single interstitial Ta atom in a-Ru72B28, relaxed from the largest voids, mean over sites by PBEsol on r2SCAN geometries (remark: not checked against measurements; a learned potential made the glass; other atoms move most in some hops; some hops end in hardly any well) => solution energy at the easiest hop's saddle against bulk Ta 2.15 eV
single interstitial Mo atom in a-TiN, relaxed from the largest voids, mean over sites by RPBE on r2SCAN geometries (remark: the same calculation in r2SCAN missed its lab check; a learned potential made the glass; the glass settled further at some sites; an estimate, as the glass settled further at some sites; single hops understate the barrier to diffusion) => solution energy at the easiest hop's saddle against bulk Mo 3.05 eV
single interstitial Be atom in a-Ru50Zr50, relaxed from the largest voids, mean over sites by PBEsol on r2SCAN geometries (remark: not checked against measurements; a learned potential made the glass; some hops end in hardly any well) => solution energy at the easiest hop's saddle against bulk Be 0.53 eV
an extra Bi atom in amorphous Ru50Ta50, relaxed from the largest voids, mean over sites by RPBE on r2SCAN geometries (remark: not checked against measurements; a learned potential made the glass; some hops don't start from their lowest state) => solution energy at the easiest hop's saddle against bulk Bi 3.34 eV
single interstitial Nb atom in a-Ni55W45, relaxed from the largest voids, mean over sites by r2SCAN (remark: not checked against measurements; a learned potential made the glass; other atoms move most in some hops) => solution energy at the easiest hop's saddle against bulk Nb 2.74 eV
single interstitial Pt atom in a-Ta2N, relaxed from the largest voids, mean over sites by PBEsol on r2SCAN geometries (remark: the same calculation in r2SCAN missed its lab check; a learned potential made the glass; other atoms move most in some hops; some hops don't start from their lowest state; an estimate, as the glass settled further at some sites; single hops understate the barrier to diffusion) => solution energy at the easiest hop's saddle against bulk Pt 1.21 eV
an extra Be atom in amorphous Ta50C25N25, relaxed from the largest voids, mean over sites by PBEsol on r2SCAN geometries (remark: the same calculation in r2SCAN missed its lab check; a learned potential made the glass; the glass settled further at some sites; an estimate, as the glass settled further at some sites; single hops understate the barrier to diffusion) => solution energy at the easiest hop's saddle against bulk Be 0.92 eV